DFT results

With MS2, we obtain for K<sub>2</sub>SrTa<sub>2</sub>O<sub>7</sub> (I4/mmm) a formation energy per atom of -2.87 eV/atom.

With PET-OMat-S (machine-learned potential), we obtain for Sn<sub>4</sub>PbAs<sub>2</sub> (P1) a formation energy per atom of 0.01 eV/atom.

Calculations on Nb5Cd (Cmmm) with DFT-HSE06 yield a formation energy per atom of 0.08 eV/atom.

Calculations on CaMgAu<sub>4</sub> (F-43m) with WC (remark: doubtful: it includes the strain energy of another functional's geometry) yield a formation energy per atom of -0.51 eV/atom.

With PBEsol+SOC, we obtain for TaRuCu<sub>3</sub>Pt (Cm) (Cm ordered phase, 42% dissimilar pairs) (remark: doubtful: it includes the strain energy of another functional's geometry) a formation energy per atom of -0.06 eV/atom.

With DFT-PBEsol, we obtain for ZrTiFe<sub>2</sub>Ir<sub>2</sub>Al<sub>2</sub> (P-4m2) a formation energy per atom of -0.76 eV/atom.

With SevenNet-l3i5 (machine-learned potential), we obtain for Sn8Pb (I4/mmm) a formation energy per atom of 0.05 eV/atom.

With RPA@r²SCAN, we obtain for MgAl2ZrO6 (P-3m1) a formation energy per atom of -3.21 eV/atom.

Calculations on Co<sub>7</sub>Ag (P-6m2) with MACE-MPA-0 (machine-learned potential) yield a formation energy per atom of 0.21 eV/atom.

Calculations on Zn2Cd2SSe2Te (Amm2) with optB86b-vdW (remark: doubtful: it includes the strain energy of another functional's geometry) yield a formation energy per atom of -0.56 eV/atom.

Calculations on HfCrIr<sub>2</sub> (P2/m) with DFT-PBEsol yield a formation energy per atom of -0.47 eV/atom.

Calculations on LaGaPBi (C222<sub>1</sub>) with DFT-PBEsol yield a formation energy per atom of -0.68 eV/atom.

Calculations on magnesium metavanadate (C2/m) with RPA@r²SCAN yield a formation energy per atom of -2.51 eV/atom. As measured, it has a formation enthalpy of -526.19 kcal/mol (298 K).

With vdW-DF, we obtain for BaLa<sub>2</sub>Nb<sub>2</sub>O<sub>9</sub> (I4/mmm) (remark: doubtful: it includes the strain energy of another functional's geometry) a formation energy per atom of -3.39 eV/atom.

Calculations on VAu3 (P63/mmc) with DFT-HSE06 (remark: not the ground state) yield a formation energy per atom of -0.11 eV/atom.

With DFT-PBEsol, we obtain for Cs<sub>5</sub>AgAs<sub>2</sub> (R-3m) a formation energy per atom of -0.34 eV/atom.

Calculations on Ni<sub>5</sub>PdIn<sub>9</sub> (P31m) with DFT-HSE06 yield a formation energy per atom of -0.32 eV/atom.

With mBEEF, we obtain for Pb<sub>2</sub>CdBr<sub>6</sub> (P-31m) (remark: doubtful: it includes the strain energy of another functional's geometry) a formation energy per atom of -1.06 eV/atom.

Calculations on MnFe<sub>5</sub>In<sub>4</sub> (P4/mmm) with DFT-r2SCAN (remark: doubtful: it includes the strain energy of another functional's geometry) yield a formation energy per atom of 0.32 eV/atom.

With DFT-r2SCAN, we obtain for In<sub>6</sub>Ga<sub>2</sub>N (Fm-3m) a formation energy per atom of 0.26 eV/atom.

Calculations on Lu<sub>3</sub>O<sub>4</sub>Br (P4/mmm) with BLYP yield a formation energy per atom of -3.30 eV/atom.

With MACE-MPA-0 (machine-learned potential), we obtain for Ag<sub>4</sub>Pb (R-3m) a formation energy per atom of 0.11 eV/atom.

Calculations on tetragonal SZO with DFT-HSE06 yield a formation energy per atom of -3.46 eV/atom. In experiments on SrZrO3 (Pnma), the formation enthalpy is -1767.3 kJ/mol (298 K).

With PET-OMAD-S (machine-learned potential), we obtain for Y2Pt3PdCd2 (P3m1) a formation energy per atom of -0.82 eV/atom.